Computed values

1. tetragonal CoSn₂ (100)/monoclinic MoO₂ (010), coincidence cell 2: r2SCAN+rVV10 work of separation (WoS) 0.764 J/m², shortest interatomic distance across the interface 2.11 Å, ΔΦ (CoSn₂ relative to MoO₂) -1.72 eV